DFT results

| formula | system | theory | remark | result |
|---|---|---|---|---|
| amorphous multicomponent oxide with In, Ga and Zn cations in a mole ratio of 2:1:1 | metal with the most spin at an O vacancy holding one H (charge 0; with one electron trapped on metals) | HSE06 on r²SCAN geometries | not checked against measurements; a learned potential made the glass; this method's Ga and In couplings were 30 to 70% too small in two measured radicals; the isotropic part lacks core polarization; such forms are almost never the stable ones; some sites may ionize in a larger cell; some sites ionize in HSE06; some sites have a separate and much higher structure than the next lower charge's | mean isotropic ⁶⁹Ga hyperfine coupling constant over 5 sites where that is Ga 2113 MHz; lowest isotropic hyperfine coupling of gallium-69 over 5 sites where that is Ga 1058 MHz; highest ⁶⁹Ga Fermi-contact hyperfine coupling across 5 sites where that is Ga 2880 MHz; ⁶⁹Ga isotropic hyperfine constant a_iso, 1σ over 5 sites where that metal is Ga 743 MHz |
| amorphous GaZnO_x (Ga/Zn = 5/1) | Ga atom (neighbours O at 1.86, 1.92, 1.92, 2.04 and 2.13 Å; nearest metal Ga at 3.01 Å; 4.83 Å from the defect) at an O vacancy with two H 2.3 and 2.4 Å away (charge +1; as H2; the missing O was bonded to 3 Ga; the metals nearest to the vacant site are Ga at 1.7 Å, Ga at 2.6 Å, Ga at 2.8 Å, Ga at 2.9 Å and Ga at 3.4 Å) | LAK on r²SCAN geometries | not checked against measurements; a learned potential made the glass; the isotropic part lacks core polarization; this form is never the stable one in HSE06 | ⁶⁹Ga Fermi-contact hyperfine constant 61.7 MHz; ⁶⁹Ga principal HFCC (smallest in magnitude) 59.5 MHz; principal ⁶⁹Ga hyperfine coupling constant of intermediate magnitude 59.8 MHz; ⁶⁹Ga HFC tensor principal value of greatest magnitude 65.9 MHz |
| amorphous InGaZnO4 | Ga atom (neighbours O at 1.80, 1.81 and 1.94 Å; nearest metal Zn at 2.89 Å; 1.78 Å from the defect) with the most spin in its sphere at an O vacancy holding one H (charge 0; as H on metal; the missing O was bonded to 2 Ga and 1 Zn; nearest metals Ga at 1.7 Å, Ga at 1.8 Å, Zn at 2.0 Å, Zn at 3.8 Å and In at 3.8 Å) | r²SCAN | not checked against measurements; a learned potential made the glass; it may ionize in a larger cell; this method's Ga and In couplings were 30 to 70% too small in two measured radicals; the isotropic part lacks core polarization; this form is never the stable one in HSE06 | ⁶⁹Ga Fermi-contact hyperfine constant 2157 MHz; ⁶⁹Ga principal HFCC (smallest in magnitude) 2083 MHz; principal ⁶⁹Ga hyperfine coupling constant of intermediate magnitude 2086 MHz; ⁶⁹Ga HFC tensor principal value of greatest magnitude 2302 MHz |
| amorphous Ga2O3 | Ga atom (neighbours O at 1.82, 1.85, 1.88 and 1.88 Å; nearest metal Ga at 2.90 Å; 3.18 Å from the defect) at an O vacancy with one H 2.5 Å away (charge 0; as H on metal; the missing O was bonded to 3 Ga; the metals nearest to the vacant site are Ga at 1.8 Å, Ga at 1.8 Å, Ga at 2.5 Å, Ga at 3.1 Å and Ga at 3.4 Å) | LAK on r²SCAN geometries | not checked against measurements; a learned potential made the glass; the isotropic part lacks core polarization; this form is never the stable one in HSE06 | ⁶⁹Ga Fermi-contact hyperfine constant 89.0 MHz; ⁶⁹Ga principal HFCC (smallest in magnitude) 84.0 MHz; principal ⁶⁹Ga hyperfine coupling constant of intermediate magnitude 85.0 MHz; ⁶⁹Ga HFC tensor principal value of greatest magnitude 97.0 MHz |
| amorphous GaZnO_x (Ga/Zn = 1/2) | Ga atom (neighbours O at 1.81, 1.85, 1.86 and 1.91 Å; nearest metal Zn at 2.77 Å; 4.57 Å from the defect) at an O vacancy holding one H (charge 0; as H on metal; the missing O was bonded to 2 Ga and 1 Zn; nearest metals Ga at 1.7 Å, Ga at 2.0 Å, Zn at 2.1 Å, Zn at 2.5 Å and Zn at 3.4 Å) | LAK on r²SCAN geometries | not checked against measurements; a learned potential made the glass; the isotropic part lacks core polarization; this form is never the stable one in HSE06 | ⁶⁹Ga Fermi-contact hyperfine constant 46.8 MHz; ⁶⁹Ga principal HFCC (smallest in magnitude) 44.7 MHz; principal ⁶⁹Ga hyperfine coupling constant of intermediate magnitude 45.1 MHz; ⁶⁹Ga HFC tensor principal value of greatest magnitude 50.5 MHz |